DFT results

Ca3Ni7B2 (R-3m), r2SCAN-relaxed structure by DFT-PBEsol -> ⟨v_F⟩ 3.54 ×10⁵ m/s
Y2Au2In (P4/mbm), r2SCAN-relaxed structure by r2SCAN+SOC -> ⟨v_F⟩ 4.37 ×10⁵ m/s
MoSi2-type Ti2Pd (I4/mmm), r2SCAN structure by DFT (r2SCAN) -> ⟨v_F⟩ 4.82 ×10⁵ m/s
RhSn2 (I4/mcm), r2SCAN structure by hybrid DFT (HSE06) -> ⟨v_F⟩ 9.04 ×10⁵ m/s
Zr2Au2In (P4/mbm), r2SCAN-relaxed structure by DFT-PBEsol -> ⟨v_F⟩ 4.19 ×10⁵ m/s
LiPtIn2 (Fm-3m), r2SCAN-relaxed structure by DFT-PBEsol -> ⟨v_F⟩ 11.8 ×10⁵ m/s
SrNi2Ge2 (I4/mmm), r2SCAN-relaxed structure by r2SCAN+SOC -> ⟨v_F⟩ 5.69 ×10⁵ m/s
Y3Rh2Si3 (Cmcm), r2SCAN-relaxed structure, a < b < c by r2SCAN+SOC -> ⟨v_F⟩ 2.95 ×10⁵ m/s